Ru(0001) clean surface, reaction Me* + H* → CH4 (ligand's removal by adsorbed hydrogen; following CH4 → Me* + H*), 1.01 nm² surface cell
functional: r²SCAN+rVV10
remark: not checked against measurements
reaction energy to the separated products: 0.73 eV
reaction energy, final state = products on the surface before desorption: 0.54 eV
energy cost of desorbing the gaseous product from the surface: 0.19 eV

*CHCHCHCH(CH)O → *CHCHCHCH(C)O + *H over Mo(111)
functional: RPBE//rev-vdW-DF2
remark: not checked against measurements
ΔE of reaction with adsorbates at infinite separation: -0.69 eV